First-principles data

PW91 predicts that Se4 V1 Zr1 (space group Pc) (+1.6% biaxial strain in (001), no Poisson relaxation) has a magnetization M of 0.18 μB per atom.
LDA gives zinc silicon nitride (space group P$\bar{6}$m2) a V/N of 11.1 Å³ per atom.
SevenNet-0 (machine-learned potential) predicts that Ge1 Se12 Si2 Sn3 (space group P1) has a V/N of 30.1 Å³ per atom.
GFN1-xTB (tight binding) predicts that V4CN3 (space group Pm-3m) (-1.2% uniaxial strain along [001]) has a V/N of 8.4 Å³ per atom.
LDA predicts that Al4 Ba1 (space group I4/mmm) ([001] axis strained uniaxially by +1.5%) has an electronic density of states near the Fermi level (within about 0.2 eV) of 0.282 states/eV per atom.
PBEsol predicts that cubic perovskite rubidium lead triiodide (cell parameters taken from CsPbI$_3$) has a harmonic average of the effective mass of holes over crystal directions of 0.109 m_0.
Experimentally, unstrained CaTiO3 (orthorhombic perovskite, Pnma) has a smallest direct gap of 3.5 eV (Gamma-Gamma, approximate). PBEsol gives orthorhombic calcium titanium oxide (space group Pnma) (under biaxial strain of +1% in the (001) plane) a theoretical E$_g$^dir of 2.393 eV.
PBE+D3(BJ) predicts that Se4 Sn1 V1 (space group P$\bar{3}$m1) (uniaxially strained by +2% along [11$\bar{2}$0], zero transverse strain) has an electronic density of states near the Fermi level (within about 0.4 eV) of 0.495 states/eV per atom, a degree of spin polarisation around E$_F$ of 71.52 %, a highest spin moment of any atom of 1.364 Bohr magnetons, an E$_{strain}$ of 2.352 meV/atom and a longitudinal stress in uniaxial tension (+) or compression (−) of 1.726 GPa.
PBE predicts that Co5 Ni1 Ru1 (space group Cm) has a shortest Ni nearest-neighbour distance of 2.480 angstrom and a maximum distance from Ni to its first-shell neighbors of 2.546 angstrom.
PBE gives C4 Si3 Ti1 (space group P3m1) (P = 3 GPa) a theoretical band gap of 0.86 eV.
PBE gives Cd2 Mg1 O4 Sn1 (space group P4mm) (P = 7.5 GPa) a ΔV/V$_0$ of -12.82 %.
PBEsol gives Ge2 O6 Sn1 Ti1 (space group P4mm) (remark: without LO-TO splitting) an ω$_{max}$(Γ) of 868 cm^-1.
Stillinger-Weber (force field) gives Hg3ZnTe4 (space group P-4m2) (+1.2% biaxial strain in the (001) plane) a lowest zone-center optical phonon frequency (negative if imaginary) of 35.05 cm^-1.
PBEsol predicts that Mg5 O6 Zn1 (space group P31m) (P = 20 GPa) has a V/N of 9.9 Å³ per atom.
PBEsol gives Mg2Hg4Se3Te3 (space group P3m1) an E$_f$ of -0.45 eV per atom.
r2SCAN gives I1 Mg1 P1 Zn1 (space group P3m1) (P = 2 GPa) a harmonic average of the effective mass of holes over crystal directions of 0.598 m_0.
r2SCAN predicts that As3 In4 P1 (space group P$\bar{4}$3m) has a bulk modulus B of 60 GPa.
LDA gives SrSnTi2O6 (space group P4/mmm) (remark: doubtful) a CBM effective mass of 0.57 m_0.
r2SCAN predicts that Al1 Bi1 O3 (space group R3m) (under biaxial strain of -1.2% in the (0001) plane) (remark: doubtful) has a shortest Bi nearest-neighbour distance of 2.267 angstrom and a maximum distance from Bi to its first-shell neighbors of 2.267 angstrom.
PET-OMat-S (machine-learned potential) gives Ni1 Si4 Zr1 (space group R$\bar{3}$m) a C$_{44}$ of 75.47 GPa.
PBEsol gives Mg2TiO4 (space group P-3m1) a V/N of 11.3 Å³ per atom.
PBE predicts that Al1 V2 (space group P4$_2$/mnm) has a V/N of 14.0 Å³ per atom.
PBE+D3(BJ) predicts that Cr1 O6 Te1 (space group Pm) has a lowest zone-center optical phonon frequency (negative if imaginary) of 65.62 cm^-1.
r2SCAN+rVV10 gives S1 Se1 Sn1 (space group C2/m) ([010] axis strained uniaxially by +1%) (remark: doubtful: it includes the strain energy of another functional's geometry) an E$_{strain}$ of 1.388 meV/atom.